First-principles data

crystal; case; theory; remark; core-level Zn 2p3/2 binding-energy shift (relative to the substrate's own line) [eV]; initial-state part of the Zn 2p3/2 shift (relative to the substrate's own line) [eV]
hydroxylated (0001) slab of wurtzite ZnO (bridging OH: 5.6 nm⁻²); "surface Zn atom (bonded to 3 O, and to Cl of the adsorbate; 1.3 Å below the adsorbate-free surface's top heavy atom) beside reacted AlMe2Cl (split into C2H6Al (on O) and Cl (on Zn)), adsorption density 0.92 nm⁻²"; r2SCAN ΔSCF on r2SCAN+rVV10 geometries; "its lab check passed, but had no case like this; the slab has an unscreened polarization field; the slab's own field lowers the top's lines by roughly 0.2 eV against the substrate's; other products may be lower"; 0.44; 0.33